Relaxed structures from a DFT study of SiH adsorbed on Co/Si-terminated CoSi2(110)

They can include metastable forms and reference structures, such as a clean host or a free molecule. Learned potentials proposed many of the starting structures, and made any amorphous part.

A slab (Co30HSi61), relaxed in rev-vdW-DF2 with the first 54 atoms held:
92
Lattice="11.3475 0 0 -3.7825 10.6985 0 0 0 25" pbc="T T F"
Co 0 0 6
Si 6.935 0.446 6
Si 9.456 1.337 6
Co 5.043 1.783 6
Si 0.63 2.229 6
Si 3.152 3.12 6
Co -1.261 3.566 6
Si 5.674 4.012 6
Si 8.195 4.904 6
Co 3.783 5.349 6
Si -0.63 5.795 6
Si 1.891 6.687 6
Co -2.522 7.132 6
Si 4.413 7.578 6
Si 6.935 8.47 6
Co 2.522 8.915 6
Si -1.891 9.361 6
Si 0.63 10.253 6
Si 1.261 0.446 7.891
Co 8.195 0.892 7.891
Si 3.783 1.337 7.891
Si 6.304 2.229 7.891
Co 1.891 2.675 7.891
Si 8.826 3.12 7.891
Si 0 4.012 7.891
Co 6.935 4.458 7.891
Si 2.522 4.904 7.891
Si 5.043 5.795 7.891
Co 0.63 6.241 7.891
Si 7.565 6.687 7.891
Si -1.261 7.578 7.891
Co 5.674 8.024 7.891
Si 1.261 8.47 7.891
Si 3.782 9.361 7.891
Co -0.63 9.807 7.891
Si 6.304 10.253 7.891
Co 0 0 9.783
Si 6.935 0.446 9.783
Si 9.456 1.337 9.783
Co 5.043 1.783 9.783
Si 0.63 2.229 9.783
Si 3.152 3.12 9.783
Co -1.261 3.566 9.783
Si 5.674 4.012 9.783
Si 8.195 4.904 9.783
Co 3.783 5.349 9.783
Si -0.63 5.795 9.783
Si 1.891 6.687 9.783
Co -2.522 7.132 9.783
Si 4.413 7.578 9.783
Si 6.935 8.47 9.783
Co 2.522 8.915 9.783
Si -1.891 9.361 9.783
Si 0.63 10.253 9.783
Co 8.195 0.892 11.639
Co 6.946 4.42 11.61
Si 5.088 5.814 11.619
Si 7.52 6.668 11.619
Co 5.662 8.061 11.61
Si 1.255 0.465 11.692
Si 3.788 1.318 11.692
Si 6.297 2.2 11.665
Co 1.932 2.719 11.714
Si 8.847 3.098 11.663
Si -0.014 4.007 11.693
Si 2.592 4.943 11.734
Si -1.331 7.538 11.734
Si 1.274 8.474 11.693
Si 3.761 9.384 11.663
Co -0.671 9.762 11.714
Si 6.311 10.281 11.665
Co 0.63 6.241 11.791
Si 0.573 2.222 13.486
Si 3.306 3.235 13.498
Si -0.847 5.767 13.483
Si 2.107 6.715 13.483
Si -2.046 9.247 13.498
Si 0.687 10.26 13.486
Co 11.325 0.014 13.558
Si 6.984 0.469 13.559
Si 9.407 1.314 13.559
Co 5.066 1.769 13.557
Co 10.057 3.534 13.567
Si 5.814 3.933 13.589
Si 8.117 4.743 13.597
Co 4.102 5.47 13.622
Co 8.506 7.012 13.623
Si 4.491 7.739 13.597
Si 6.794 8.548 13.589
Co 2.551 8.948 13.566
Si 6.304 6.241 14.696
H 6.303 6.24 16.196

A slab (Co30HSi61), relaxed in rev-vdW-DF2 with the first 54 atoms held:
92
Lattice="11.3475 0 0 -3.7825 10.6985 0 0 0 25" pbc="T T F"
Co 0 0 6
Si 6.935 0.446 6
Si 9.456 1.337 6
Co 5.043 1.783 6
Si 0.63 2.229 6
Si 3.152 3.12 6
Co -1.261 3.566 6
Si 5.674 4.012 6
Si 8.195 4.904 6
Co 3.783 5.349 6
Si -0.63 5.795 6
Si 1.891 6.687 6
Co -2.522 7.132 6
Si 4.413 7.578 6
Si 6.935 8.47 6
Co 2.522 8.915 6
Si -1.891 9.361 6
Si 0.63 10.253 6
Si 1.261 0.446 7.891
Co 8.195 0.892 7.891
Si 3.783 1.337 7.891
Si 6.304 2.229 7.891
Co 1.891 2.675 7.891
Si 8.826 3.12 7.891
Si 0 4.012 7.891
Co 6.935 4.458 7.891
Si 2.522 4.904 7.891
Si 5.043 5.795 7.891
Co 0.63 6.241 7.891
Si 7.565 6.687 7.891
Si -1.261 7.578 7.891
Co 5.674 8.024 7.891
Si 1.261 8.47 7.891
Si 3.782 9.361 7.891
Co -0.63 9.807 7.891
Si 6.304 10.253 7.891
Co 0 0 9.783
Si 6.935 0.446 9.783
Si 9.456 1.337 9.783
Co 5.043 1.783 9.783
Si 0.63 2.229 9.783
Si 3.152 3.12 9.783
Co -1.261 3.566 9.783
Si 5.674 4.012 9.783
Si 8.195 4.904 9.783
Co 3.783 5.349 9.783
Si -0.63 5.795 9.783
Si 1.891 6.687 9.783
Co -2.522 7.132 9.783
Si 4.413 7.578 9.783
Si 6.935 8.47 9.783
Co 2.522 8.915 9.783
Si -1.891 9.361 9.783
Si 0.63 10.253 9.783
Co 8.198 0.897 11.622
Co 1.894 2.67 11.646
Co 6.936 4.444 11.645
Co 0.629 6.254 11.645
Co 5.671 8.028 11.646
Co -0.633 9.801 11.622
Si 1.249 0.434 11.694
Si 3.802 1.331 11.704
Si 6.287 2.214 11.707
Si 8.855 3.123 11.705
Si 0.001 4.018 11.696
Si 2.525 4.909 11.688
Si 5.04 5.79 11.688
Si 7.564 6.68 11.696
Si -1.29 7.576 11.705
Si 1.278 8.484 11.707
Si 3.763 9.368 11.704
Si 6.316 10.265 11.694
Si 0.652 2.236 13.532
Si 3.193 3.096 13.521
Si 5.66 3.971 13.526
Si 8.184 4.884 13.53
Co 3.782 5.349 13.549
Si -0.618 5.815 13.53
Si 1.904 6.727 13.527
Si 4.372 7.603 13.521
Si 6.914 8.462 13.532
Co 0 0 13.558
Si 7.198 0.543 13.587
Si 9.479 1.353 13.584
Co 5.062 1.72 13.624
Co -1.234 3.587 13.577
Co 8.799 7.111 13.577
Co 2.503 8.978 13.623
Si -1.914 9.345 13.584
Si 0.367 10.155 13.587
Si 5.674 0 15.162
H 1.892 10.696 16.655
